Computed values

Task: estimate the r²SCAN molecular dynamics result for the recoil ejection of HfF from the surface of m-HfO2(-111) fluorinated to 18.3 F atoms/nm² (kick 25° from the outward normal at a random open azimuth to the group HfF as a whole, which has 3 Hf-O and 4 Hf-F bonds to the surface and whose Hf lies 1.78 Å below the highest atom, 1.31 nm² cell at 0 K, one trajectory after a recoil of 13.0 eV, the departing fragment being the kicked atoms with any ligands that hung on them, less any that have broken away) (remark: may be off, as the trajectory didn't conserve energy well).
Answer: sphere-projected magnetic moment of the leaving fragment at 18.22 fs 0.00 μ_B, sphere-projected magnetic moment of the leaving fragment at 35.48 fs 0.00 μ_B, sphere-projected magnetic moment of the leaving fragment at 53.48 fs 0.00 μ_B, sphere-projected magnetic moment of the leaving fragment at 74.48 fs 0.00 μ_B, sphere-projected magnetic moment of the leaving fragment at 101.36 fs 0.00 μ_B and sphere-projected magnetic moment of the leaving fragment at 140.9 fs 0.00 μ_B